Computed values

tetragonal Mg₄AuCu [I422, #97]
functional: PBEsol
density of electronic states g(E) within roughly 0.4 eV on either side of the Fermi level: 0.355 states/eV per atom

orthorhombic copper(II) carbodiimide [Cmcm, #63], (100) surface, 4.5 Å film
functional: MS0
density of electronic states g(E) within roughly 0.4 eV on either side of the Fermi level: 0.440 states/eV per atom

A15 triniobium germanide, Ti_Ge defect, 1 in 8
functional: HSE06
density of electronic states g(E) within roughly 0.4 eV on either side of the Fermi level: 0.807 states/eV per atom

Li2MnZrSe4 [P2/m], neutral Zr-on-Li antisite (site 1 of 2), 32-atom cell
functional: r²SCAN
remark: not the ground state
density of electronic states g(E) within roughly 0.4 eV on either side of the Fermi level: 0.169 states/eV per atom
spin polarisation near the Fermi level: -35.26 %
total spin magnetic moment of the cell: 18.86 Bohr magnetons
max. atomic spin moment m_s: 4.494 Bohr magnetons

monoclinic Hf₆N₅ [C2/m, #12], neutral Hfᵢ defect, 33-atom cell
functional: HSE06
density of electronic states g(E) within roughly 0.4 eV on either side of the Fermi level: 0.297 states/eV per atom

orthorhombic La₂Ni₄GeP₃ [Cmm2, #35], As_P defect (site 3 of 3), 1 in 9
functional: GAM
density of electronic states g(E) within roughly 0.4 eV on either side of the Fermi level: 0.555 states/eV per atom

trigonal Pd₉SnPb₂ [P3̄m1, #164]
functional: AM05
density of electronic states g(E) within roughly 0.4 eV on either side of the Fermi level: 0.463 states/eV per atom
energy relative to the composition-weighted average of Pd₃Sn and Pd₃Pb in their Pm3̄m forms: 1.850 meV/atom

cubic HfFe₅ [F4̄3m, #216]
functional: r²SCAN-L
density of electronic states g(E) within roughly 0.4 eV on either side of the Fermi level: 0.616 states/eV per atom
spin polarisation near the Fermi level: -20.31 %
max. atomic spin moment m_s: 2.933 Bohr magnetons

Cu12Ga3Ge [Fmm2]
functional: PBEsol
density of electronic states g(E) within roughly 0.4 eV on either side of the Fermi level: 0.300 states/eV per atom

hexagonal Ti₂PSb [P6₃/mmc, #194]
functional: HISS+SOC
density of electronic states g(E) within roughly 0.4 eV on either side of the Fermi level: 0.282 states/eV per atom

trigonal Pt₂Al₃ [P3̄m1, #164], Sc_Pt defect, 1 in 18
functional: HSE06
density of electronic states g(E) within roughly 0.4 eV on either side of the Fermi level: 0.184 states/eV per atom

orthorhombic Sn₄Sb₃Te [Cmmm, #65], I_Te defect, 1 in 4
functional: HSE03
density of electronic states g(E) within roughly 0.4 eV on either side of the Fermi level: 0.428 states/eV per atom

trigonal diiron silicide [P3̄m1, #164], Sb_Si defect, 1 in 12
functional: r²SCAN
remark: doubtful
density of electronic states g(E) within roughly 0.4 eV on either side of the Fermi level: 0.429 states/eV per atom
spin polarisation near the Fermi level: 31.00 %
total spin magnetic moment of the cell: 25.19 Bohr magnetons
max. atomic spin moment m_s: 2.833 Bohr magnetons

Ge6C [R3m], neutral C interstitial, 42-atom cell
functional: GFN1-xTB (tight binding)
remark: doubtful: this method may have relaxed the cell to another structure than the given one
density of electronic states g(E) within roughly 0.4 eV on either side of the Fermi level: 0.194 states/eV per atom

tetragonal Ba₃Fe₂SnO₉ [P4/mmm, #123], Cr_Fe defect, 1 in 4
functional: r²SCAN+rVV10
remark: doubtful: the run may have ended in a false, metastable or unconverged electronic or spin state
density of electronic states g(E) within roughly 0.4 eV on either side of the Fermi level: 0.151 states/eV per atom
spin polarisation near the Fermi level: 85.80 %
max. atomic spin moment m_s: 3.802 Bohr magnetons

HfTiNi2Cu2In2 [P-4m2]
functional: r²SCAN+rVV10
density of electronic states g(E) within roughly 0.4 eV on either side of the Fermi level: 0.450 states/eV per atom

Zr6MoAg [C2/m], Re substituting for Mo, 1 in 4
functional: MS1
density of electronic states g(E) within roughly 0.4 eV on either side of the Fermi level: 1.022 states/eV per atom

orthorhombic Nb₂WMoSi₈ [Cmm2, #35], neutral Hᵢ defect, 36-atom cell
functional: r²SCAN
density of electronic states g(E) within roughly 0.4 eV on either side of the Fermi level: 0.239 states/eV per atom

tetragonal TaPt₄Zn₃ [P4/mmm, #123], Ga_Zn defect (site 2 of 2), 16.7% Ga
functional: HSE06
density of electronic states g(E) within roughly 0.4 eV on either side of the Fermi level: 0.272 states/eV per atom

trigonal Ta₂Mo₂S₃Se₅ [P3m1, #156]
functional: r²SCAN+rVV10
density of electronic states g(E) within roughly 0.4 eV on either side of the Fermi level: 0.357 states/eV per atom

rock-salt cadmium(II) oxide, W_Cd defect, 1 in 16
functional: HSE06
density of electronic states g(E) within roughly 0.4 eV on either side of the Fermi level: 0.139 states/eV per atom

tetragonal YPt₆Ga [P4/mmm, #123], Li_Ga defect, 1 in 4
functional: PBEsol
density of electronic states g(E) within roughly 0.4 eV on either side of the Fermi level: 0.636 states/eV per atom

orthorhombic Pd₂B [Pnnm, #58], C_B defect, 1 in 8
functional: vdW-DF2
density of electronic states g(E) within roughly 0.4 eV on either side of the Fermi level: 0.304 states/eV per atom

TiNb2Mo5 [I4/mmm]
functional: r²SCAN
density of electronic states g(E) within roughly 0.4 eV on either side of the Fermi level: 0.767 states/eV per atom

Heusler MnCo₂Si [Fm3̄m, #225], Sc_Co defect, 1 in 16
functional: HSE06
density of electronic states g(E) within roughly 0.4 eV on either side of the Fermi level: 0.268 states/eV per atom
spin polarisation near the Fermi level: 12.80 %
total spin magnetic moment of the cell: 40.7 Bohr magnetons
max. atomic spin moment m_s: 3.546 Bohr magnetons

hexagonal Zr₅Al₄ [P6₃/mcm, #193], Sn_Al defect (13-fold site), 1 in 16
functional: LDA
density of electronic states g(E) within roughly 0.4 eV on either side of the Fermi level: 0.908 states/eV per atom

CrTiTaC3 [Cm], neutral Ta vacancy (site 2 of 2), 24-atom cell
functional: PBEsol
density of electronic states g(E) within roughly 0.4 eV on either side of the Fermi level: 0.430 states/eV per atom
total spin magnetic moment of the cell: 0.000 Bohr magnetons
max. atomic spin moment m_s: 0.000 Bohr magnetons

rhombohedral Hf₂V₃Fe [R3̄m, #166], neutral Hf_Fe defect, 24-atom cell
functional: HSE06
density of electronic states g(E) within roughly 0.4 eV on either side of the Fermi level: 0.725 states/eV per atom

tetragonal La₂Rh₄AgSb₃ [P4̄m2, #115], neutral La_Rh defect (site 2 of 3), 30-atom cell
functional: HSE06
remark: doubtful: the average over energy may be far from the value at the Fermi level itself, and can even change the other way
density of electronic states g(E) within roughly 0.4 eV on either side of the Fermi level: 0.396 states/eV per atom

orthorhombic Mg₂Pt₅Sb [Pbam, #55], Pb_Sb defect, 1 in 4
functional: r²SCAN+rVV10+SOC
density of electronic states g(E) within roughly 0.4 eV on either side of the Fermi level: 0.323 states/eV per atom

LaNi2In [P63/mmc]
functional: BEEF-vdW
density of electronic states g(E) within roughly 0.4 eV on either side of the Fermi level: 0.742 states/eV per atom

Ti3Pt [Pm-3n]
functional: rev-vdW-DF2
density of electronic states g(E) within roughly 0.4 eV on either side of the Fermi level: 1.251 states/eV per atom